Calculations on the (11-20) AgCl surface in R3m, No. 160 (10.4-Å-thick slab) with WC yield an ionization potential (IP) of 6.49 eV. In the lab, AgCl (Fm-3m) shows an ionisation energy of 6 eV (photoemission threshold).
With PBEsol, we obtain for Ga substituting for Mn in a sheet of CaMnCl4 (1 in 6) an ionization potential (IP) of 5.58 eV.
With HSE06, we obtain for the (11-20) KPrS2 surface in R-3m, No. 166 (4.1-Å-thick slab) an ionization potential (IP) of 5.44 eV.
Calculations on the (010) MgCd5Te6 surface in Cm, No. 8 (20.6-Å-thick slab) with r2SCAN yield an ionization potential (IP) of 5.67 eV.
Calculations on the (100) MgAg2TiS4 surface in I-4, No. 82 (8.5-Å-thick slab) with r2SCAN yield an ionization potential (IP) of 6.15 eV.
Calculations on the (11-20) PbSnSSe surface in R3m, No. 160 (10.5-Å-thick slab) with PBEsol (remark: doubtful: the cells may differ in a second way, such as a distortion that only some of them made, so their differences needn't come from the stated change) yield an ionization potential (IP) of 4.33 eV.
With HSE06, we obtain for the (110) Ge2Si3 surface in C2/c, No. 15 (4.7 Å layer with hydrogen surface passivation) an ionization potential (IP) of 5.74 eV.
Calculations on the (100) Rb2PdH4 surface in I4/mmm, No. 139 (6.0-Å-thick slab) with AM05 yield an ionization potential (IP) of 4.13 eV.
Calculations on the (100) Li2SrAsH surface in Cmcm, No. 63 (8.4-Å-thick slab) with r2SCAN yield an ionization potential (IP) of 3.86 eV.
Calculations on the (110) HgS surface in P4_2/mnm, No. 136 (12.7-Å-thick slab) with PBEsol yield an ionization potential (IP) of 5.59 eV. As measured, HgS (phase not stated) has an ionisation energy of 5.9 eV (photoelectric threshold).
Calculations on the (100) Ga2STe2 surface in Imm2, No. 44 (12.3-Å-thick slab) with HSE06 yield an ionization potential (IP) of 6.06 eV.
With PBEsol, we obtain for a (10-11)-oriented surface of ecandrewsite (ZnTiO3) (12.5-Å-thick slab) an ionization potential (IP) of 6.74 eV.
Calculations on the (11-20) MgZn2O3 surface in P-3m1, No. 164 (9.0-Å-thick slab) with HSE06 yield an ionization potential (IP) of 5.82 eV.
With r²SCAN+D3(BJ), we obtain for a free-standing 2D crystal of BiIn3Sb2Te9 in Cm, No. 8 (layer number N = 1) (remark: doubtful) an ionization potential (IP) of 5.31 eV.
Calculations on the (010) surface of In3Ga2PAs4 in Cm (6.2 Å film) with PBEsol yield an ionization potential (IP) of 5.02 eV.
With mBEEF, we obtain for the (100) YCuOSe surface in P4/nmm, No. 129 (5.8-Å-thick slab) an ionization potential (IP) of 3.56 eV.